When benitoite-type BaSi4O9 is calculated with G0W0 with the Bethe-Salpeter equation (from r²SCAN), the lowest zero-momentum exciton energy E_X (G0W0/BSE) is 7.07 eV and the computed exciton binding energy E_b accounted for in the optical band gap is 0.80 eV.
We ran G0W0 with the Bethe-Salpeter equation (from r²SCAN) on Ca2ScSbO6 (space group P21/c) and found that its lowest zero-momentum exciton energy E_X (G0W0/BSE) is 6.08 eV and its computed exciton binding energy E_b accounted for in the optical band gap is 0.80 eV.
We ran G0W0 with the Wannier-Mott model (from r²SCAN) on Ba2BiInS5 (space group Cmc21) (remark: with the binding by the Wannier-Mott model) and found that its lowest zero-momentum exciton energy E_X (G0W0/BSE) is 2.98 eV.
We ran G0W0 with the Bethe-Salpeter equation (from r²SCAN) on alpha-PbO2-type TiO2 and found that its lowest zero-momentum exciton energy E_X (G0W0/BSE) is 3.84 eV and its computed exciton binding energy E_b accounted for in the optical band gap is 0.46 eV.
We ran G0W0 with the Bethe-Salpeter equation (from r²SCAN) on Li5TaO5 (space group C2/m) and found that its lowest zero-momentum exciton energy E_X (G0W0/BSE) is 5.41 eV and its computed exciton binding energy E_b accounted for in the optical band gap is 1.19 eV.
We ran G0W0 with the Bethe-Salpeter equation (from r²SCAN) on Hf3SiO8 (space group I-42m) and found that its lowest zero-momentum exciton energy E_X (G0W0/BSE) is 6.23 eV and its computed exciton binding energy E_b accounted for in the optical band gap is 0.94 eV.
When Li6Si2O7 (space group P-421m) is calculated with G0W0 with the Bethe-Salpeter equation (from r²SCAN), the lowest zero-momentum exciton energy E_X (G0W0/BSE) is 7.31 eV and the computed exciton binding energy E_b accounted for in the optical band gap is 1.27 eV.
We ran G0W0 with the Wannier-Mott model (from r²SCAN) on PrSF (space group P4/nmm) and found that its lowest zero-momentum exciton energy E_X (G0W0/BSE) is 2.81 eV.